Computed values

When MgFeO(BO3) (space group Pnma) is calculated with r2SCAN+U, the B0 is 156 GPa. When Zn2Si2SbAs3 (space group C2, #5) is calculated with DFT-r2SCAN, the B0 is 71 GPa. When Ca3Al3N5 (space group P-1, #2) is calculated with r2SCAN+rVV10, the B0 is 125 GPa. We ran r2SCAN+U on Mg5O2(AsO4)2 (space group P-1) (no spin) and found that its B0 is 63 GPa. When MnCo5Ga6 (space group Immm, #71) is calculated with DFT-r2SCAN, the B0 is 165 GPa. We ran r2SCAN+rVV10 on CsAsTe2 (space group P21/c, #14) and found that its B0 is 17 GPa. We ran DFT-r2SCAN on NaGdTiO4 (space group Pbcm, #57) and found that its B0 is 118 GPa. When In4PbBi3 (space group I4/mcm, #140) is calculated with r2SCAN+rVV10, the B0 is 46 GPa. When Ni3GaTe2 (space group P63/mmc) is calculated with r2SCAN+rVV10, the B0 is 57 GPa. We ran DFT-r2SCAN on TmCuO2 (space group R-3m) and found that its B0 is 139 GPa. We ran r2SCAN+rVV10 on O-form P2O5 and found that its B0 is 50 GPa. Experimentally, P2O5 (amorphous) has a bulk modulus of 25.3 GPa. When InGa4As5 (space group Imm2, #44) is calculated with r2SCAN+rVV10, the B0 is 71 GPa. We ran r2SCAN+rVV10 on K4BeP2 (space group R-3m) and found that its B0 is 20 GPa. We ran r2SCAN+rVV10 on Hf3GeO8 (space group P-43m) and found that its B0 is 253 GPa. When CoSb2O6 (space group P-31m, #162) is calculated with DFT-r2SCAN, the B0 is 146 GPa. When Rh3In (space group P63/mmc, #194) is calculated with DFT-r2SCAN, the B0 is 213 GPa. We ran DFT-r2SCAN on Dy2Co5B4 (space group Fmmm, #69) and found that its B0 is 196 GPa. When NbPSe (space group Immm, #71) is calculated with DFT-PBEsol, the B0 is 143 GPa. We ran DFT-r2SCAN on luzonite Ga3AlAs4 (space group P-43m) and found that its B0 is 73 GPa. When Mn3(SeO3)4 (space group P21/c) is calculated with r2SCAN+U, the B0 is 54 GPa. When LiLaTe2 (space group R-3m, #166) is calculated with DFT-r2SCAN, the B0 is 31 GPa. We ran r2SCAN+D4 on GaSiTe (space group R-3m, #166) and found that its B0 is 33 GPa. We ran DFT-PBEsol on W3P (space group I-42m) and found that its B0 is 312 GPa. We ran r2SCAN+rVV10 on TlSn2Te3 (space group Immm, #71) and found that its B0 is 42 GPa. When Sc4As3S (space group Pm-3m, #221) is calculated with DFT-r2SCAN, the B0 is 96 GPa. We ran DFT-r2SCAN on FeIrO4 (space group Cmmm) and found that its B0 is 217 GPa. We ran r2SCAN+rVV10 on BiSb7Te12 (space group C2/m, #12) and found that its B0 is 31 GPa. When Sr3AlO4F (space group I4/mcm) is calculated with DFT-r2SCAN, the B0 is 100 GPa. When Hg3Te2Se (space group Imm2, #44) is calculated with r2SCAN+rVV10, the B0 is 46 GPa. We ran r2SCAN+rVV10 on Rb4MgF6 (space group R-3c, #167) and found that its B0 is 35 GPa. When CuMg3O4 (space group Pm-3m, #221) is calculated with DFT-r2SCAN, the B0 is 175 GPa. When Y3Pd2 (space group R-3, #148) is calculated with DFT (LDA), the B0 is 80 GPa.